Relaxed structures from a DFT study of interstitial F at the Sb core of the 30° Shockley partial in GaSb (F-43m)

They can include metastable forms and reference structures, such as a clean host or a free molecule. Learned potentials proposed many of the starting structures, and made any amorphous part.

The defect in the dipole's cell (FGa288Sb288, charge -3), relaxed in r2SCAN:
577
Lattice="23.1983 -21.2788 1.0439 21.9976 21.2788 -0.9209 0 0 17.3492" pbc="T T T"
Sb 13.52 10.179 -0.384
Ga 31.077 11.068 -0.315
Sb 18.608 6.633 -0.188
Sb 26.132 6.621 -0.163
Ga 21.115 7.509 -0.155
Ga 28.626 7.504 -0.224
Sb 21.09 10.165 -0.17
Sb 28.595 10.154 -0.228
Ga 23.594 11.045 -0.167
Ga 16.043 11.053 -0.241
Sb 16.075 13.719 -0.216
Ga 26.096 14.589 -0.166
Sb 23.712 3.08 -0.072
Ga 18.672 3.977 -0.111
Ga 26.203 3.969 -0.104
Sb 23.597 13.701 -0.131
Ga 18.596 14.597 -0.14
Sb 26.121 17.242 -0.086
Sb 18.664 17.254 -0.05
Ga 21.185 18.152 -0.025
Sb 14.001 -0.479 0.141
Ga 16.447 0.442 0.067
Ga 23.83 0.427 0.053
Ga 14.034 -3.135 0.31
Ga 29.068 -3.099 0.259
Sb 34.233 -3.874 0.429
Ga 11.61 -6.815 0.496
Ga 34.214 -6.558 0.538
Sb 11.622 -4.204 0.501
Sb 9.082 -7.582 0.636
Ga 6.61 -3.134 0.771
Ga 36.775 -3.039 0.939
Sb 6.637 -0.466 0.991
Ga 4.204 0.471 1.045
Sb 44.595 -0.461 1.176
Ga 42.122 0.444 1.241
Sb 4.561 3.111 1.293
Sb 36.94 -0.39 1.404
Ga 7.119 3.974 1.375
Sb 7.181 6.639 1.484
Ga 37.318 4.055 1.618
Sb 37.356 6.694 1.654
Ga 9.718 7.498 1.696
Sb 12.362 3.028 1.848
Sb 34.833 3.219 1.821
Ga 32.363 7.563 1.794
Sb 32.344 10.2 1.822
Ga 12.258 11.098 1.758
Sb 14.81 6.627 1.873
Sb 29.889 6.634 1.933
Sb 17.313 10.172 1.941
Sb 10.353 -0.682 2.006
Ga 14.86 3.964 1.973
Ga 29.949 3.979 2
Sb 22.376 6.621 2.021
Ga 17.325 7.511 1.966
Ga 24.876 7.502 2.008
Sb 24.845 10.155 1.997
Ga 27.342 11.036 1.95
Ga 19.827 11.05 1.997
Sb 19.843 13.709 2.032
Sb 27.335 13.684 1.982
Ga 22.352 14.594 2.05
Sb 32.522 -0.435 2.119
Sb 19.946 3.087 2.079
Sb 27.466 3.086 2.065
Ga 22.445 3.967 2.086
Sb 22.403 17.25 2.137
Ga 24.909 18.147 2.114
Sb 25.135 -0.459 2.209
Ga 20.096 0.437 2.246
Ga 27.626 0.432 2.163
Ga 22.767 -17.273 2.339
Sb 17.61 -0.453 2.292
Ga 12.728 0.42 2.273
Sb 20.262 -18.17 2.375
Sb 22.836 -14.617 2.425
Ga 25.349 -13.733 2.439
Ga 22.834 -6.647 2.438
Sb 22.772 -3.993 2.368
Ga 17.75 -3.106 2.398
Ga 25.274 -3.112 2.372
Ga 17.852 -13.711 2.491
Sb 17.856 -11.062 2.517
Sb 25.372 -11.074 2.468
Ga 20.355 -10.181 2.469
Ga 27.886 -10.188 2.524
Sb 20.332 -7.528 2.454
Sb 27.88 -7.529 2.492
Ga 15.316 -6.661 2.536
Sb 15.27 -4.01 2.484
Sb 30.355 -3.978 2.471
Ga 32.865 -3.052 2.529
Ga 30.396 -6.638 2.574
Ga 10.338 -3.262 2.618
Sb 32.945 -11.1 2.683
Ga 12.851 -10.218 2.656
Sb 12.835 -7.578 2.687
Sb 35.481 -7.5 2.74
Ga 34.811 0.705 2.654
Ga 7.83 -6.718 2.826
Sb 7.844 -4.081 2.881
Ga 38.012 -6.653 2.986
Ga 8.11 0.437 3.035
Sb 38.07 -3.992 3.077
Ga 40.615 -3.127 3.173
Sb 3.037 -0.465 3.215
Ga 0.568 0.448 3.285
Sb 40.891 -0.472 3.395
Ga 38.425 0.395 3.5
Sb 8.425 3.06 3.531
Sb 38.539 3.085 3.729
Ga 36.113 7.561 3.843
Ga 10.994 3.871 3.946
Sb 10.995 6.565 3.894
Ga 33.627 4.17 3.982
Sb 33.592 6.777 3.977
Ga 13.511 7.495 4.016
Sb 13.52 10.176 3.953
Ga 31.097 11.05 4.018
Ga 28.636 7.517 4.109
Sb 28.601 10.165 4.108
Ga 16.039 11.058 4.098
Sb 16.063 13.726 4.126
Sb 16.153 3.084 4.183
Sb 31.21 3.091 4.151
Ga 18.664 3.966 4.23
Ga 26.206 3.967 4.23
Sb 18.599 6.624 4.151
Sb 26.144 6.621 4.171
Ga 21.107 7.505 4.183
Sb 21.089 10.162 4.166
Ga 23.594 11.046 4.17
Sb 23.606 13.703 4.204
Ga 18.585 14.596 4.205
Ga 26.11 14.591 4.17
Sb 26.159 17.246 4.248
Ga 31.278 0.41 4.299
Sb 23.717 3.083 4.262
Sb 18.64 17.253 4.301
Ga 21.157 18.148 4.321
Sb 21.399 -0.456 4.397
Sb 28.808 -0.457 4.386
Ga 16.293 0.439 4.434
Ga 23.883 0.432 4.373
Sb 23.994 -18.169 4.502
Ga 26.519 -17.277 4.519
Ga 21.51 -3.108 4.529
Sb 13.799 -0.485 4.547
Ga 19.023 -17.275 4.565
Sb 19.086 -14.618 4.641
Sb 26.598 -14.618 4.61
Ga 21.587 -13.73 4.604
Sb 21.602 -11.073 4.635
Ga 24.11 -10.191 4.635
Sb 24.092 -7.534 4.617
Ga 26.602 -6.654 4.647
Ga 19.078 -6.647 4.625
Sb 19.019 -3.996 4.562
Sb 26.545 -3.999 4.565
Ga 29.051 -3.102 4.605
Ga 29.124 -13.739 4.689
Sb 29.16 -11.072 4.701
Ga 16.608 -10.183 4.698
Sb 16.585 -7.536 4.689
Ga 14.009 -3.129 4.652
Sb 14.121 -11.087 4.79
Ga 31.686 -10.183 4.828
Sb 31.702 -7.505 4.765
Ga 11.55 -6.654 4.845
Sb 34.252 -3.88 4.762
Ga 34.222 -6.564 4.871
Sb 11.522 -3.99 4.861
Sb 9.077 -7.585 4.975
Ga 6.672 -3.153 5.098
Sb 6.911 -0.493 5.237
Ga 34.901 0.698 5.167
Ga 36.818 -3.083 5.254
Ga 4.414 0.431 5.332
Sb 44.505 -0.463 5.554
Ga 42.031 0.445 5.631
Sb 4.592 3.091 5.621
Sb 37.186 -0.461 5.686
Ga 7.138 3.955 5.706
Sb 7.194 6.625 5.811
Ga 37.345 4.061 5.915
Sb 37.365 6.698 5.989
Ga 9.726 7.488 6.029
Sb 34.876 3.197 6.07
Ga 12.257 11.095 6.096
Sb 12.325 3.016 6.202
Sb 14.799 6.613 6.215
Ga 32.355 7.574 6.181
Sb 32.342 10.208 6.185
Ga 14.841 3.946 6.32
Ga 29.939 3.985 6.299
Sb 29.882 6.639 6.273
Ga 17.316 7.503 6.304
Ga 24.878 7.5 6.34
Sb 17.311 10.165 6.274
Sb 24.843 10.152 6.333
Ga 19.825 11.044 6.333
Ga 27.34 11.032 6.29
Sb 27.329 13.678 6.327
Sb 32.746 -0.38 6.398
Sb 19.953 3.086 6.414
Sb 27.458 3.086 6.406
Ga 22.449 3.967 6.422
Sb 22.379 6.62 6.355
Sb 19.847 13.702 6.364
Ga 22.356 14.591 6.381
Ga 24.917 18.149 6.435
Ga 20.128 0.437 6.541
Ga 27.576 0.433 6.548
Sb 22.411 17.247 6.46
Sb 17.651 -0.46 6.561
Sb 25.099 -0.461 6.578
Sb 20.246 -18.17 6.72
Ga 22.757 -17.274 6.686
Sb 22.767 -3.994 6.712
Ga 17.755 -3.111 6.722
Ga 25.268 -3.112 6.714
Sb 22.831 -14.617 6.766
Ga 17.858 -13.706 6.824
Ga 25.346 -13.731 6.782
Sb 25.374 -11.072 6.806
Ga 20.355 -10.179 6.81
Sb 20.328 -7.527 6.799
Sb 27.892 -7.526 6.827
Ga 22.83 -6.647 6.78
Sb 15.277 -4.017 6.806
Sb 30.379 -3.958 6.801
Ga 32.894 -3.015 6.849
Ga 12.566 0.412 6.764
Sb 17.856 -11.059 6.858
Ga 27.893 -10.191 6.861
Ga 15.322 -6.666 6.863
Ga 30.41 -6.624 6.905
Sb 32.946 -11.108 7.02
Ga 12.851 -10.224 6.959
Sb 12.841 -7.587 6.956
Sb 35.475 -7.503 7.082
Ga 10.299 -3.253 7.133
Ga 7.823 -6.729 7.166
Ga 38.003 -6.651 7.338
Sb 7.814 -4.099 7.254
Sb 38.049 -3.987 7.446
Ga 40.59 -3.118 7.526
Sb 3.109 -0.466 7.476
Ga 0.64 0.446 7.559
Ga 7.841 0.417 7.583
Sb 10.261 -0.656 7.704
Sb 40.764 -0.453 7.793
Ga 38.28 0.484 7.939
Sb 8.388 3.036 7.884
Sb 38.51 3.142 8.082
Sb 10.986 6.56 8.237
Ga 36.11 7.567 8.179
Ga 10.968 3.866 8.303
Ga 33.643 4.008 8.292
Sb 33.628 6.665 8.302
Sb 13.52 10.174 8.29
Ga 13.503 7.494 8.356
Sb 28.595 10.154 8.447
Ga 16.042 11.051 8.434
Ga 31.077 11.068 8.361
Ga 31.408 0.479 8.544
Sb 16.174 3.083 8.516
Sb 31.177 3.122 8.477
Sb 18.607 6.631 8.485
Sb 26.132 6.621 8.512
Ga 21.114 7.507 8.518
Ga 28.625 7.504 8.451
Sb 21.088 10.162 8.504
Ga 23.591 11.042 8.507
Sb 16.074 13.716 8.459
Sb 23.594 13.695 8.543
Ga 18.595 14.595 8.535
Ga 26.091 14.584 8.509
Sb 23.712 3.081 8.603
Ga 18.672 3.977 8.563
Ga 26.202 3.969 8.571
Sb 26.119 17.23 8.585
Sb 18.664 17.253 8.625
Sb 28.916 -0.448 8.683
Ga 16.464 0.445 8.734
Ga 23.83 0.428 8.729
Ga 21.185 18.15 8.65
Sb 24.013 -18.172 8.831
Sb 14.024 -0.484 8.82
Sb 21.342 -0.455 8.752
Ga 19.018 -17.271 8.911
Ga 26.543 -17.29 8.852
Sb 26.609 -14.628 8.94
Ga 21.584 -13.729 8.944
Sb 19.002 -3.991 8.904
Sb 26.556 -3.99 8.898
Ga 21.496 -3.107 8.869
Ga 29.067 -3.099 8.934
Sb 19.081 -14.613 8.981
Ga 29.138 -13.756 9.025
Sb 21.605 -11.072 8.972
Sb 29.164 -11.084 9.038
Ga 16.595 -10.186 9.038
Ga 24.113 -10.188 8.971
Sb 16.567 -7.536 9.033
Sb 24.1 -7.53 8.952
Ga 19.062 -6.644 8.966
Ga 26.611 -6.648 8.979
Ga 14.033 -3.142 8.982
Sb 14.097 -11.064 9.131
Sb 31.696 -7.505 9.102
Sb 34.232 -3.877 9.104
Ga 31.685 -10.184 9.161
Ga 11.608 -6.821 9.171
Ga 34.213 -6.562 9.211
Sb 11.622 -4.211 9.177
Sb 9.079 -7.583 9.314
Ga 6.577 -3.07 9.395
Ga 36.775 -3.041 9.613
Ga 4.325 0.396 9.685
Sb 6.773 -0.471 9.806
Sb 44.594 -0.462 9.848
Ga 42.122 0.443 9.914
Sb 4.571 3.063 9.968
Ga 7.119 3.935 10.042
Sb 36.94 -0.391 10.08
Sb 7.191 6.612 10.163
Ga 37.317 4.055 10.293
Sb 37.356 6.694 10.33
Ga 9.723 7.496 10.369
Ga 12.259 11.099 10.431
Sb 12.361 3.023 10.533
Sb 34.832 3.218 10.495
Sb 14.813 6.627 10.547
Ga 32.363 7.565 10.471
Sb 32.343 10.203 10.5
Sb 10.377 -0.686 10.617
Ga 14.858 3.962 10.648
Sb 29.889 6.635 10.608
Ga 17.327 7.511 10.64
Sb 17.316 10.173 10.615
Ga 27.342 11.038 10.626
Sb 27.466 3.086 10.74
Ga 29.949 3.98 10.675
Sb 22.376 6.621 10.696
Ga 24.875 7.502 10.683
Sb 24.845 10.155 10.671
Ga 19.828 11.051 10.671
Sb 19.845 13.71 10.706
Sb 27.337 13.686 10.656
Ga 22.354 14.595 10.723
Sb 32.522 -0.436 10.793
Ga 27.625 0.432 10.838
Sb 19.945 3.087 10.755
Ga 22.444 3.967 10.761
Sb 22.409 17.251 10.811
Ga 24.915 18.154 10.783
Sb 25.134 -0.458 10.885
Ga 12.734 0.406 10.941
Ga 20.094 0.438 10.922
Sb 20.264 -18.171 11.05
Ga 22.769 -17.275 11.014
Sb 22.772 -3.992 11.044
Ga 25.274 -3.111 11.047
Sb 17.607 -0.45 10.97
Sb 22.837 -14.618 11.098
Ga 25.351 -13.735 11.11
Sb 25.373 -11.076 11.14
Ga 20.354 -10.18 11.144
Sb 20.331 -7.527 11.129
Ga 22.833 -6.646 11.112
Sb 30.355 -3.98 11.145
Ga 17.748 -3.103 11.073
Ga 17.851 -13.71 11.167
Sb 17.855 -11.062 11.193
Ga 27.889 -10.195 11.191
Sb 27.881 -7.534 11.163
Ga 15.312 -6.657 11.213
Ga 30.397 -6.64 11.246
Sb 15.267 -4.007 11.162
Ga 32.864 -3.053 11.203
Ga 12.849 -10.213 11.334
Ga 10.316 -3.258 11.278
Ga 34.812 0.704 11.329
Sb 32.946 -11.101 11.355
Sb 12.831 -7.573 11.367
Sb 35.482 -7.5 11.414
Ga 7.829 -6.702 11.502
Sb 7.815 -4.067 11.513
Ga 38.013 -6.652 11.66
Sb 38.071 -3.992 11.752
Ga 40.618 -3.127 11.848
Sb 3.056 -0.457 11.853
Ga 0.586 0.446 11.947
Sb 40.893 -0.472 12.07
Ga 38.427 0.394 12.175
Sb 8.477 3.185 12.246
Ga 8.763 0.569 12.357
Sb 38.539 3.085 12.403
Ga 36.113 7.562 12.518
Ga 11.033 3.94 12.631
Sb 11.026 6.615 12.571
Sb 13.532 10.198 12.629
Ga 33.627 4.17 12.656
Sb 33.592 6.777 12.651
Ga 13.536 7.526 12.691
Ga 31.095 11.059 12.695
Sb 31.21 3.091 12.826
Sb 18.6 6.626 12.826
Sb 26.144 6.623 12.846
Ga 28.636 7.519 12.784
Sb 21.09 10.164 12.841
Sb 28.601 10.168 12.783
Ga 23.596 11.049 12.844
Ga 16.05 11.071 12.773
Sb 16.069 13.736 12.802
Ga 26.112 14.597 12.842
Sb 16.151 3.086 12.861
Sb 23.717 3.083 12.937
Ga 18.661 3.967 12.906
Ga 26.206 3.968 12.906
Ga 21.108 7.506 12.857
Sb 23.609 13.706 12.877
Ga 18.591 14.602 12.879
Sb 26.166 17.254 12.918
Ga 23.88 0.432 13.049
Ga 31.278 0.41 12.973
Sb 18.647 17.258 12.977
Ga 21.165 18.152 12.994
Sb 21.395 -0.455 13.074
Sb 28.808 -0.457 13.06
Ga 16.281 0.439 13.112
Sb 24.002 -18.17 13.174
Ga 19.022 -17.276 13.238
Ga 26.53 -17.279 13.177
Sb 19.017 -3.994 13.237
Sb 26.545 -4 13.238
Ga 21.508 -3.107 13.204
Sb 13.786 -0.475 13.227
Sb 19.086 -14.618 13.314
Sb 26.601 -14.619 13.278
Ga 21.588 -13.73 13.276
Sb 21.602 -11.072 13.308
Ga 24.11 -10.19 13.306
Sb 24.092 -7.534 13.289
Ga 26.603 -6.655 13.318
Ga 19.076 -6.645 13.3
Ga 14.001 -3.117 13.326
Ga 29.051 -3.103 13.279
Ga 29.127 -13.738 13.354
Sb 29.162 -11.071 13.372
Ga 16.607 -10.181 13.373
Sb 16.583 -7.534 13.364
Sb 31.702 -7.503 13.438
Sb 34.252 -3.878 13.437
Sb 14.12 -11.085 13.466
Ga 31.687 -10.181 13.499
Ga 11.544 -6.633 13.521
Ga 34.222 -6.563 13.545
Sb 11.509 -3.965 13.529
Sb 9.074 -7.574 13.65
F 10.151 0.378 13.602
Ga 6.682 -3.146 13.754
Ga 34.902 0.698 13.842
Ga 36.818 -3.082 13.929
Sb 6.872 -0.479 13.918
Ga 4.394 0.466 13.981
Sb 44.517 -0.459 14.22
Ga 42.039 0.445 14.303
Sb 4.604 3.119 14.291
Sb 37.187 -0.461 14.361
Ga 7.146 4.011 14.399
Sb 7.192 6.668 14.496
Ga 37.345 4.061 14.588
Sb 34.876 3.197 14.744
Sb 37.366 6.698 14.662
Ga 9.733 7.508 14.704
Ga 12.261 11.105 14.772
Sb 12.326 3.04 14.877
Sb 14.806 6.622 14.891
Sb 29.882 6.639 14.947
Ga 32.355 7.575 14.855
Sb 17.315 10.171 14.95
Sb 32.342 10.21 14.858
Ga 14.839 3.953 14.998
Ga 29.939 3.985 14.973
Sb 22.379 6.622 15.03
Ga 17.322 7.509 14.98
Ga 24.878 7.502 15.015
Sb 24.845 10.155 15.007
Ga 19.829 11.049 15.008
Ga 27.342 11.036 14.965
Sb 19.852 13.707 15.039
Sb 27.33 13.684 15
Sb 32.746 -0.379 15.072
Sb 19.952 3.087 15.088
Sb 27.459 3.086 15.08
Ga 22.449 3.968 15.097
Ga 22.361 14.597 15.055
Sb 22.419 17.254 15.137
Ga 24.927 18.159 15.104
Sb 17.642 -0.457 15.241
Ga 20.121 0.437 15.219
Ga 27.576 0.432 15.222
Sb 25.099 -0.462 15.251
Sb 20.248 -18.169 15.392
Ga 22.758 -17.273 15.354
Sb 22.831 -14.616 15.438
Ga 25.345 -13.728 15.448
Sb 22.768 -3.994 15.386
Ga 17.75 -3.108 15.396
Ga 25.268 -3.113 15.388
Ga 12.529 0.436 15.425
Ga 17.858 -13.707 15.498
Sb 17.857 -11.059 15.532
Sb 25.374 -11.069 15.477
Ga 20.356 -10.179 15.484
Ga 27.892 -10.186 15.53
Sb 20.329 -7.527 15.472
Sb 27.892 -7.523 15.499
Ga 15.32 -6.662 15.537
Ga 22.831 -6.648 15.454
Sb 15.27 -4.013 15.478
Sb 30.38 -3.958 15.475
Ga 32.894 -3.014 15.524
Ga 12.85 -10.218 15.633
Sb 12.837 -7.579 15.628
Ga 30.411 -6.623 15.579
Sb 32.949 -11.092 15.696
Sb 35.477 -7.495 15.757
Ga 7.823 -6.716 15.843
Ga 10.303 -3.223 15.812
Sb 7.82 -4.078 15.924
Ga 38.006 -6.646 16.013
Sb 38.051 -3.983 16.12
Sb 3.111 -0.45 16.14
Ga 40.592 -3.115 16.2
Ga 0.635 0.45 16.234
Ga 7.873 0.451 16.211
Sb 10.259 -0.634 16.429
Sb 40.769 -0.451 16.465
Ga 38.283 0.484 16.613
Sb 8.381 3.064 16.567
Sb 38.511 3.142 16.755
Sb 10.984 6.573 16.913
Ga 36.111 7.567 16.852
Ga 10.966 3.881 16.973
Ga 33.643 4.007 16.966
Sb 33.629 6.664 16.975
Ga 13.505 7.499 17.029
Ga 31.408 0.479 17.218
Sb 16.173 3.083 17.191
Sb 31.177 3.121 17.151
Sb 21.343 -0.456 17.425
Sb 28.917 -0.448 17.357
Sb 24.01 -18.166 17.502
Ga 26.534 -17.27 17.512
Ga 21.496 -3.107 17.543
Ga 19.019 -17.271 17.584
Sb 26.604 -14.612 17.612
Ga 21.585 -13.729 17.617
Sb 21.606 -11.072 17.646
Ga 24.114 -10.189 17.645
Sb 24.101 -7.531 17.626
Ga 19.063 -6.645 17.64
Sb 19.002 -3.992 17.576
Sb 26.557 -3.991 17.572
Sb 19.082 -14.614 17.655
Ga 29.128 -13.726 17.701
Sb 29.159 -11.062 17.715
Ga 16.596 -10.186 17.711
Sb 16.568 -7.536 17.705
Ga 26.612 -6.649 17.653
Sb 14.098 -11.064 17.802
Ga 31.685 -10.176 17.839
Sb 31.696 -7.499 17.779
